Ir(MeCp)(chd) adsorbed on Ir(111) precovered with 3.7 NH per nm² (1.61 nm² cell, chd: 1,3-cyclohexadiene) was studied in rev-vdW-DF2 (remark: this method missed its lab check on clean surfaces; the search may have missed a lower arrangement of the layer), where its chemisorption or physisorption energy (negative if bound) equals -0.94 eV.
Within r²SCAN ΔSCF, an In atom (with a share of the trapped electrons; neighbours O at 2.08, 2.28, 2.32 and 2.46 Å; nearest metal Zn at 2.61 Å; 3.8 Å from the defect) at interstitial H (charge -1; as a hydroxyl; nearest metals Zn at 2.4 Å, In at 2.7 Å, In at 2.8 Å, Ga at 2.9 Å and In at 3.1 Å) in a-InGaZnO (In:Ga:Zn = 2:2:1) (remark: not checked against measurements; a learned potential made the glass; metals trap two of the electrons, and in HSE06 such forms are almost never as stable as charge +1; without the cell's charged background, about 0.2 eV higher per unit of positive charge) is found to have a ΔBE(In 3d) relative to the In mean in the defect-free film of -0.49 eV.
the gas-phase reaction SiF3(NHMe) → SiHF3 + HN=CH2 was studied in ωB97M(2)//PBE0-D3(BJ) (remark: not checked against measurements), where its single-step barrier height in enthalpy at 298 K equals 344.7 kJ/mol.
Within HSE06 ΔSCF, a Ga atom (bonded to 4 N at 1.95 to 1.97 Å; 1.0 Å into the Al0.5Ga0.5N from the interface at the N face (000-1) of GaN) in a stack of pseudomorphic Al₀.₅Ga₀.₅N/GaN(0001) (remark: atoms' shifts narrowly missed their lab check; one small model of the interface; the alloy is an ordered stand-in; includes this model's interface dipole) is found to have a Ga 2p binding energy shift relative to the average inside the GaN layer of 0.04 eV.
Within r²SCAN-D4//ωB97X-D3(BJ), gaseous CuF (name: copper monofluoride) (remark: not checked against measurements) is found to have an EA_v of 1.52 eV, an adiabatic electron affinity (AEA) of 1.52 eV and a VDE of the anion of 1.67 eV.
the Σ19 (331)[1-10] symmetric tilt grain boundary in rock-salt TaC was studied in r2SCAN, where its largest interstitial void radius, measured to the nearest nucleus equals 2.19 Å.
gaseous InMe2(SMe)⁺ (doublet, cation of: (methanethiolato)dimethylindium) was studied in ωB97X-D3(BJ), where its center–ligand internuclear distance R(In–C) equals 2.093 Å, its distance between the indium and sulfur atoms equals 2.704 Å, its C-In-C bond angle equals 160 °, its smallest ∠(C–In–S) equals 98 ° and its largest angle subtended at In by C and S equals 102 °.
Within HSE06, tetragonal (P42/nmc) Hf0.5Zr0.5O2 with Si on 6.25% of the cation sites and uncompensated vacancies on 3.12% of the O sites (stress-free, one quasi-random Hf15Zr15Si2O62 cell) (remark: not checked against measurements; the tetragonal cell is distorted, and is tetragonal only on average) is found to have an average high-frequency dielectric constant ε_∞ of 4.76.
Within transition-state theory on r²SCAN+rVV10, the reaction O-H* + HfCl4 → O-HfCl3* + HCl at a full inhibitor layer of bis(dimethylamino)dimethylsilane (bound by SiMe2(NMe2)2 + H* → SiC4H12N* + C2H7N; 2.3 per nm²) on hydroxylated monoclinic ZrO₂(1̄11) with 4.5 bridging OH nm⁻² (10 Pa gas pressure, 1.33 nm² cell) (remark: not checked against measurements; a higher saddle may lie on the way; from a constrained structure, not a true saddle; other bonds change too; the reference layer relaxed to a lower form; the true top may be higher; with estimated vibrations) is found to have a log10 of the net turnover frequency in s⁻¹ at 150 °C, neglecting competing reactions of -27.5, a log10 of the net turnover frequency in s⁻¹ at 250 °C, neglecting competing reactions of -22.4 and a log10 of the net turnover frequency in s⁻¹ at 350 °C, neglecting competing reactions of -18.8.
Within rev-vdW-DF2//r²SCAN+rVV10, the removal of one surface atom as Ti(g) on rearranged form of bare C54-TiSi2(001), after adsorbing 0.6 H per nm² (cell area 1.57 nm²) (remark: not checked against measurements; an upper bound) is found to have an energy of removal at the most favourable site found, using surface ligands where any are needed of 7.24 eV.
Within r²SCAN+rVV10, monoclinic (P21/c) ZrO2 with Se on 1.56% of the anion sites (no applied stress or strain, modeled with a Zr₃₂O₆₃Se cell) (remark: not checked against measurements) is found to have a VRH bulk modulus of 171 GPa and a G_VRH of 94 GPa.
an antipolar Pbca HfO₂ (001) slab in vacuum (8 cation layers) (indexed with a = 10.0 Å, b = 5.2 Å, c = 5.0 Å, no adsorbates) was studied in r²SCAN on r²SCAN+rVV10 geometries (remark: not checked against measurements), where its γ_surf (mean of both faces) equals 1.9 J m-2, its energy with respect to the bulk monoclinic (P21/c) phase equals 434.8 meV per cation, its bulk energy difference ΔE, parent phase minus monoclinic (P21/c) phase equals 44.1 meV per cation and its abs. face-to-face vacuum-level offset equals 0.00 eV.
the second activated complex formed as water breaks the Si–N bond of Si(NHSiH₃)₂(OH)-NHSiH₃ (a cluster mimicking silicon nitride) with the help of NH₃ in an aqueous medium (3 further explicit waters, etchant at 1 mol/L, associative path; at this point: H transfer) was studied in B3LYP-D4/C-PCM, where its length of the Si–N bond to the leaving group equals 1.746 Å and its imag. freq. (abs. value) equals 710 cm-1.
Within rev-vdW-DF2//r²SCAN+rVV10, the etch step (*Si)2(*SiBr)SiBr + Br2(g) → (*Si)2SiBr2 + *SiBr2 (Br2 breaking the Si-Si dimer bond) on Si(100)(2×1)-Br, one Br atop each dimer atom (cell area 1.18 nm²) (remark: r2SCAN+rVV10 missed its lab check on barriers; a ligand bridges two atoms, which the equation doesn't show; a lower path may exist) is found to have a reverse barrier of 0.52 eV.
Within r²SCAN+rVV10, HNEt2 adsorbed on TiN(111), with a full layer of NH in the places of the next N (coverage 1.08 × 10¹⁴ cm⁻², molecular state) (remark: an idealized termination) is found to have a deformation energy of the substrate of 0.02 eV, an adsorbate strain energy (distortion/interaction analysis) of 0.01 eV, an adsorbate-surface interaction energy relative to the deformed fragments of -0.55 eV and an E_ads,nl (nonlocal dispersion part of the adsorption energy) of -0.37 eV.
the gas-phase dissociative ionization e⁻ + MoCl4I → MoCl3I + Cl⁺ + 2 e⁻ was studied in B2GP-PLYP-D3(BJ)//ωB97X-D3(BJ) (remark: not checked against measurements), where its thermodynamic threshold (T = 0 K) equals 14.99 eV.